Calculated properties

PBE gives a sheet of HfSnSe2Te2 (remark: doubtful) a vacuum work function of 5.13 eV.
PBEsol+D3(BJ) predicts that ilmenite-type ZnGeO3 has an E_form of -1.80 eV atom⁻¹.